| Compound | Case | Method | Remark | Isotropic hyperfine parameter a for ²⁷Al [MHz] | Axial hyperfine coupling constant b of ²⁷Al with A∥ = a + 2b [MHz] |
|---|---|---|---|---|---|
| theta-aluminum(III) oxide | interstitial hydrogen (Hᵢ), charge 0, spin 1/2, about Cs symmetry, nucleus: Al with 6 O at 1.85 to 2.01 Å, 4.01 Å from the atom with the most spin, mean of 2 alike | PBEsol on HSE06 geometries | this charge is never the stable one; the isotropic part lacks core polarization | 22.1 | 1.41 |
| aluminium nitride | substitutional carbon on the aluminum site (C(Al)), charge +2, spin 1/2, about Cs symmetry, nucleus: Al with 4 N at 1.85 to 2.04 Å, 5.15 Å from the atom with the most spin, mean of 2 alike | r²SCAN on HSE06 geometries | the isotropic part lacks core polarization | -1.81 | 0.27 |